Compound & Symmetry & System & Theory & Remark & Result \\
\hline
ZrTiSnS$_{6}$ & - & Br$_\text{S}$ defect (site 1 of 2) in a sheet, 1/24 substitution & HSEsol & - & theoretical widest gap near the Fermi level 1.017 eV; largest spin moment on one atom 0.205 μB \\
Sc$_{3}$RhIn$_{3}$Sn$_{2}$ (10-10) surface & P-62m, No. 189 & 19.0 Å thick film & r2SCAN meta-GGA & - & surface energy 0.79 J/m² \\
Pt$_{2}$Ni$_{3}$Cu$_{5}$ & P-6m2, No. 187 & Au$_\text{Pt}$ defect, Au doping level: 25% & HISS & - & largest spin moment on one atom 1.262 μB \\
CdSn$_{3}$Se$_{4}$ & R-3m, No. 166 & - & DFT-LDA & doubtful: it includes the strain energy of another functional's geometry & formation energy -0.38 eV per atom \\
Ru2Ir3Zn & P4/mmm & (110) surface, 7.6 Å film & HSEsol & - & work function 5.33 eV \\
MnFeNi$_{2}$ & P4/mmm, No. 123 & - & DFT (PBEsol) & - & density of states within about 0.4 eV of the Fermi level 1.023 states/eV per atom; largest spin moment on one atom 2.770 μB \\
Sr4Mg2In6Al7Cd & P-42m & far pair & DFT (PBEsol) & doubtful & interaction energy of the pair (negative for attraction) 0.066 eV \\
Fe$_{5}$Al$_{2}$ & R-3m, No. 166 & - & HSEsol & - & theoretical band gap 0.00 eV \\